Simulation summary

| Crystal | Method | Remark | Result |
|---|---|---|---|
| O-site vacancy in 1:1 In:Zn amorphous oxide (cation atomic ratio) | DD-PBE0 | a learned potential made the glass; may be too deep; leaves out levels buried in the valence band; some of its traps are shallow in r2SCAN, and may ionise in a larger cell | standard deviation over sites of the occupied Kohn-Sham defect level, charge 0 0.39 eV |
| H_O (one H on an O site) in amorphous In-Sn-Zn oxide with In:Sn:Zn = 3:1:2 | DD-PBE0 | a learned potential made the glass; not checked against measurements; leaves out levels buried in the valence band; some of its traps are shallow in r2SCAN, and may ionise in a larger cell | standard deviation over sites of the occupied Kohn-Sham defect level, charge -1 0.31 eV |
| O vacancy with one H inside, in amorphous InZnO (cation ratio In:Zn = 5:1) | DD-PBE0 | a learned potential made the glass; not checked against measurements; leaves out levels buried in the valence band; some of its traps are shallow in r2SCAN, and may ionise in a larger cell | standard deviation over sites of the occupied Kohn-Sham defect level, charge -1 0.32 eV |
| amorphous indium gallium zinc oxide (In:Ga:Zn = 2:1:1 in atomic ratio) with interstitial hydrogen | DFT-HSE06 | a learned potential made the glass; not checked against measurements; leaves out levels buried in the valence band; some of its traps are shallow in r2SCAN, and may ionise in a larger cell | standard deviation over sites of the filled Kohn-Sham defect level (charge -1, as a hydroxyl beside two trapped electrons) 0.43 eV |
| amorphous indium gallium zinc oxide (In:Ga:Zn = 4:1:1 in atomic ratio) with interstitial hydrogen | HISS | a learned potential made the glass; not checked against measurements; leaves out levels buried in the valence band; some of its traps are shallow in r2SCAN, and may ionise in a larger cell | standard deviation over sites of the filled Kohn-Sham defect level (charge -1, as a hydroxyl beside two trapped electrons) 0.51 eV |
| O vacancy with one H inside, in amorphous GaZnO (cation ratio Ga:Zn = 5:1) | HISS | a learned potential made the glass; not checked against measurements; leaves out levels buried in the valence band | standard deviation over sites of the occupied Kohn-Sham defect level, charge -1 0.35 eV |
| H interstitial in amorphous In-Ga-O (In:Ga = 3:1) | DFT-r2SCAN | a learned potential made the glass; not checked against measurements; leaves out levels buried in the valence band; some of its traps are shallow in r2SCAN, and may ionise in a larger cell | standard deviation over sites of the filled Kohn-Sham defect level (charge -1, as a hydroxyl beside two trapped electrons) 0.29 eV |
| interstitial hydrogen in amorphous InGaZnO4 | DFT-r2SCAN | a learned potential made the glass; not checked against measurements; leaves out levels buried in the valence band; some of its traps are shallow in r2SCAN, and may ionise in a larger cell | standard deviation over sites of the filled Kohn-Sham defect level (charge -1, as a hydroxyl beside two trapped electrons) 0.37 eV |
| an O vacancy holding one H in amorphous In-Zn oxide (In:Zn = 2:1) | HISS | a learned potential made the glass; not checked against measurements; leaves out levels buried in the valence band; some of its traps are shallow in r2SCAN, and may ionise in a larger cell | standard deviation over sites of the occupied Kohn-Sham defect level, charge -1 0.43 eV |
| O-site vacancy in 1:5 In:Zn amorphous oxide (cation atomic ratio) | DFT-r2SCAN | a learned potential made the glass; probably too shallow; leaves out levels buried in the valence band; some of its traps are shallow in r2SCAN, and may ionise in a larger cell | standard deviation over sites of the occupied Kohn-Sham defect level, charge 0 0.27 eV |
| vacant O site in amorphous In–Ga–Zn oxide (In:Ga:Zn = 1:2:1) | DD-PBE0 | a learned potential made the glass; may be too deep; leaves out levels buried in the valence band | standard deviation over sites of the occupied Kohn-Sham defect level, charge 0 0.35 eV |
| an O vacancy holding one H in amorphous In-Ga-Zn oxide (In:Ga:Zn = 10:1:1) | DD-PBE0 | a learned potential made the glass; not checked against measurements; leaves out levels buried in the valence band; some of its traps are shallow in r2SCAN, and may ionise in a larger cell | standard deviation over sites of the occupied Kohn-Sham defect level, charge -1 0.31 eV |
| vacant O site in amorphous In–Ga–Zn oxide (In:Ga:Zn = 2:3:1) | HISS | a learned potential made the glass; leaves out levels buried in the valence band; some of its traps are shallow in r2SCAN, and may ionise in a larger cell | standard deviation over sites of the occupied Kohn-Sham defect level, charge 0 0.62 eV |
| interstitial H in amorphous In-Zn oxide (In:Zn = 1:3) | HISS | a learned potential made the glass; not checked against measurements; leaves out levels buried in the valence band; some of its traps are shallow in r2SCAN, and may ionise in a larger cell | standard deviation over sites of the filled Kohn-Sham defect level (charge -1, as a hydroxyl beside two trapped electrons) 0.50 eV |
| amorphous indium gallium zinc oxide (In:Ga:Zn = 1:1:4 in atomic ratio) with interstitial hydrogen | DFT-r2SCAN | a learned potential made the glass; not checked against measurements; leaves out levels buried in the valence band; some of its traps are shallow in r2SCAN, and may ionise in a larger cell | standard deviation over sites of the filled Kohn-Sham defect level (charge -1, as a hydroxyl beside two trapped electrons) 0.37 eV |
| O vacancy with one H inside, in amorphous GaZnO (cation ratio Ga:Zn = 2:1) | DD-PBE0 | a learned potential made the glass; not checked against measurements; leaves out levels buried in the valence band; some of its traps are shallow in r2SCAN, and may ionise in a larger cell | standard deviation over sites of the occupied Kohn-Sham defect level, charge -1 0.39 eV |
| interstitial hydrogen in amorphous In2O3 | HISS | a learned potential made the glass; not checked against measurements; leaves out levels buried in the valence band; some of its traps are shallow in r2SCAN, and may ionise in a larger cell | standard deviation over sites of the filled Kohn-Sham defect level (charge -1, as a hydroxyl beside two trapped electrons) 0.41 eV |
| amorphous indium gallium zinc oxide (In:Ga:Zn = 2:1:3 in atomic ratio) with interstitial hydrogen | HISS | a learned potential made the glass; not checked against measurements; leaves out levels buried in the valence band; some of its traps are shallow in r2SCAN, and may ionise in a larger cell | standard deviation over sites of the filled Kohn-Sham defect level (charge -1, as a hydroxyl beside two trapped electrons) 0.58 eV |
| vacant O site in amorphous In–Ga–Zn oxide (In:Ga:Zn = 1:4:1) | DD-PBE0 | a learned potential made the glass; may be too deep; leaves out levels buried in the valence band; some of its traps are shallow in r2SCAN, and may ionise in a larger cell | standard deviation over sites of the occupied Kohn-Sham defect level, charge 0 0.45 eV |
| an O vacancy holding one H in amorphous In-Ga-Zn oxide (In:Ga:Zn = 4:2:3) | DFT-HSE06 | a learned potential made the glass; not checked against measurements; leaves out levels buried in the valence band; some of its traps are shallow in r2SCAN, and may ionise in a larger cell | standard deviation over sites of the occupied Kohn-Sham defect level, charge -1 0.31 eV |
| an O vacancy in amorphous In-Ga-Zn oxide (In:Ga:Zn = 1:3:6) | HSE06 (relaxed in HSE06) | a learned potential made the glass; probably too shallow; leaves out levels buried in the valence band; some of its traps are shallow in r2SCAN, and may ionise in a larger cell | standard deviation over sites of the occupied Kohn-Sham defect level, charge 0 0.37 eV |
| H_O (one H on an O site) in amorphous In-Ga-Zn oxide with In:Ga:Zn = 3:2:1 | DD-PBE0 | a learned potential made the glass; not checked against measurements; leaves out levels buried in the valence band; some of its traps are shallow in r2SCAN, and may ionise in a larger cell | standard deviation over sites of the occupied Kohn-Sham defect level, charge -1 0.43 eV |
| amorphous indium gallium zinc oxide (In:Ga:Zn = 3:1:2 in atomic ratio) with interstitial hydrogen | DFT-HSE06 | a learned potential made the glass; not checked against measurements; leaves out levels buried in the valence band; some of its traps are shallow in r2SCAN, and may ionise in a larger cell | standard deviation over sites of the filled Kohn-Sham defect level (charge -1, as a hydroxyl beside two trapped electrons) 0.36 eV |